DFT results

Within transition-state theory on PBEsol with r2SCAN+rVV10's prefactor, one adsorbed Mn atom on an Au(100) substrate (remark: the same calculation in r2SCAN+rVV10 missed its lab check on barriers; the prefactor is assumed, and may be tenfold off) is found to have a rate per path of the adatom exchange mechanism with a surface-layer atom at 25 °C of 1.3e+08 s⁻¹, a rate per path of the adatom exchange mechanism with a surface-layer atom at 100 °C of 1e+09 s⁻¹, a rate per path of the adatom exchange mechanism with a surface-layer atom at 250 °C of 1.1e+10 s⁻¹ and a rate per path of the adatom exchange mechanism with a surface-layer atom at 400 °C of 4.2e+10 s⁻¹.
a single adatom of Ru on the Cu(100) substrate capped with one pseudomorphic Pd layer was studied in transition-state theory on r2SCAN+rVV10 (remark: not checked against measurements; the search for paths was incomplete; a lower site may have been missed; the adatom is metastable, as it's lower once it enters or rearranges the surface; the adatom is partly embedded, or the surface buckles under it; probably depends on the cell's size; the added element's arrangement is assumed; the prefactor is assumed, and may be tenfold off), where its rate per path of the adatom exchange mechanism with a surface-layer atom at 25 °C equals 120000 s⁻¹, its rate per path of the adatom exchange mechanism with a surface-layer atom at 100 °C equals 3.8e+06 s⁻¹, its rate per path of the adatom exchange mechanism with a surface-layer atom at 250 °C equals 2e+08 s⁻¹ and its rate per path of the adatom exchange mechanism with a surface-layer atom at 400 °C equals 1.7e+09 s⁻¹.
a single Mn adatom on Mo(211) was studied in transition-state theory on r2SCAN+rVV10 (remark: this method missed its lab check on barriers; a lower route may have been missed; the slab's magnetism may be an artefact; the prefactor is assumed, and may be tenfold off), where its rate per path of the adatom exchange mechanism with a surface-layer atom at 25 °C equals 1.4e-17 s⁻¹, its rate per path of the adatom exchange mechanism with a surface-layer atom at 100 °C equals 1.1e-11 s⁻¹, its rate per path of the adatom exchange mechanism with a surface-layer atom at 250 °C equals 5.5e-05 s⁻¹ and its rate per path of the adatom exchange mechanism with a surface-layer atom at 400 °C equals 0.29 s⁻¹.
Within transition-state theory on RPBE with r2SCAN+rVV10's prefactor, one adsorbed Zr atom on an Al(100) substrate (remark: the same calculation in r2SCAN+rVV10 missed its lab check on barriers; the prefactor is assumed, and may be tenfold off) is found to have a rate per path of the adatom exchange mechanism with a surface-layer atom at 25 °C of 3.1e+09 s⁻¹, a rate per path of the adatom exchange mechanism with a surface-layer atom at 100 °C of 1.3e+10 s⁻¹, a rate per path of the adatom exchange mechanism with a surface-layer atom at 250 °C of 6.3e+10 s⁻¹ and a rate per path of the adatom exchange mechanism with a surface-layer atom at 400 °C of 1.5e+11 s⁻¹.
Within transition-state theory on RPBE with r2SCAN+rVV10's prefactor, a single adatom of W on Ta(110) with one quarter of its top-layer sites taken by Ga (remark: not checked against measurements; the added element's arrangement is assumed; the prefactor is assumed, and may be tenfold off) is found to have a rate per path of the adatom exchange mechanism with a surface-layer atom at 25 °C of 0.00029 s⁻¹, a rate per path of the adatom exchange mechanism with a surface-layer atom at 100 °C of 0.50 s⁻¹, a rate per path of the adatom exchange mechanism with a surface-layer atom at 250 °C of 2400 s⁻¹ and a rate per path of the adatom exchange mechanism with a surface-layer atom at 400 °C of 260000 s⁻¹.
a single adatom of W on Ru(0001) with one quarter of its top-layer sites taken by Ge was studied in transition-state theory on r2SCAN+rVV10 (remark: not checked against measurements; the slab's magnetism may be an artefact; the added element's arrangement is assumed; the prefactor is assumed, and may be tenfold off), where its rate per path of the adatom exchange mechanism with a surface-layer atom at 25 °C equals 1.3e-05 s⁻¹, its rate per path of the adatom exchange mechanism with a surface-layer atom at 100 °C equals 0.060 s⁻¹, its rate per path of the adatom exchange mechanism with a surface-layer atom at 250 °C equals 930 s⁻¹ and its rate per path of the adatom exchange mechanism with a surface-layer atom at 400 °C equals 210000 s⁻¹.
a single adatom of Mo on the Pt(111) substrate capped with one pseudomorphic Ru layer was studied in transition-state theory on r2SCAN+rVV10 with PBEsol's prefactor (remark: not checked against measurements; the program warned about an electronic state; the slab's magnetism may be an artefact; the added element's arrangement is assumed; the prefactor is assumed, and may be tenfold off), where its rate per path of the adatom exchange mechanism with a surface-layer atom at 25 °C equals 0.63 s⁻¹, its rate per path of the adatom exchange mechanism with a surface-layer atom at 100 °C equals 220 s⁻¹, its rate per path of the adatom exchange mechanism with a surface-layer atom at 250 °C equals 170000 s⁻¹ and its rate per path of the adatom exchange mechanism with a surface-layer atom at 400 °C equals 6.6e+06 s⁻¹.
one adsorbed Cr atom on an Fe(100) substrate was studied in transition-state theory on r2SCAN+rVV10 with RPBE's prefactor (remark: this method missed its lab check on barriers; functionals disagree on its spin; the prefactor is assumed, and may be tenfold off), where its rate per path of the adatom exchange mechanism with a surface-layer atom at 25 °C equals 0.0021 s⁻¹, its rate per path of the adatom exchange mechanism with a surface-layer atom at 100 °C equals 2.2 s⁻¹, its rate per path of the adatom exchange mechanism with a surface-layer atom at 250 °C equals 5700 s⁻¹ and its rate per path of the adatom exchange mechanism with a surface-layer atom at 400 °C equals 450000 s⁻¹.
one adsorbed Nb atom on an Pd(100) substrate was studied in transition-state theory on r2SCAN+rVV10 with PBEsol's prefactor (remark: this method missed its lab check on barriers; the adatom is metastable, as it's lower once it enters or rearranges the surface; the slab's magnetism may be an artefact; the prefactor is assumed, and may be tenfold off), where its rate per path of the adatom exchange mechanism with a surface-layer atom at 25 °C equals 2.9e+08 s⁻¹, its rate per path of the adatom exchange mechanism with a surface-layer atom at 100 °C equals 1.9e+09 s⁻¹, its rate per path of the adatom exchange mechanism with a surface-layer atom at 250 °C equals 1.7e+10 s⁻¹ and its rate per path of the adatom exchange mechanism with a surface-layer atom at 400 °C equals 5.8e+10 s⁻¹.
one adsorbed Pb atom on an Rh(110) substrate was studied in transition-state theory on r2SCAN+rVV10 with PBEsol's prefactor (remark: this method missed its lab check on barriers; the slab's magnetism may be an artefact; the prefactor is assumed, and may be tenfold off), where its rate per path of the adatom exchange mechanism with a surface-layer atom at 25 °C equals 0.00029 s⁻¹, its rate per path of the adatom exchange mechanism with a surface-layer atom at 100 °C equals 0.39 s⁻¹, its rate per path of the adatom exchange mechanism with a surface-layer atom at 250 °C equals 1500 s⁻¹ and its rate per path of the adatom exchange mechanism with a surface-layer atom at 400 °C equals 140000 s⁻¹.
Within transition-state theory on RPBE, a single W adatom on Ti(0001) under 1.5% of biaxial tension (remark: not checked against measurements; functionals disagree on its spin; the prefactor is assumed, and may be tenfold off) is found to have a rate per path of the adatom exchange mechanism with a surface-layer atom at 25 °C of 0.39 s⁻¹, a rate per path of the adatom exchange mechanism with a surface-layer atom at 100 °C of 220 s⁻¹, a rate per path of the adatom exchange mechanism with a surface-layer atom at 250 °C of 330000 s⁻¹ and a rate per path of the adatom exchange mechanism with a surface-layer atom at 400 °C of 2e+07 s⁻¹.
a single W adatom on a pseudomorphic Ag overlayer two atomic layers thick on W(110) was studied in transition-state theory on RPBE with r2SCAN+rVV10's prefactor (remark: not checked against measurements; a lower site may have been missed; the adatom is metastable, as it's lower once it enters or rearranges the surface; the added element's arrangement is assumed; the prefactor is assumed, and may be tenfold off), where its rate per path of the adatom exchange mechanism with a surface-layer atom at 25 °C equals 610000 s⁻¹, its rate per path of the adatom exchange mechanism with a surface-layer atom at 100 °C equals 1.2e+07 s⁻¹, its rate per path of the adatom exchange mechanism with a surface-layer atom at 250 °C equals 3.8e+08 s⁻¹ and its rate per path of the adatom exchange mechanism with a surface-layer atom at 400 °C equals 2.5e+09 s⁻¹.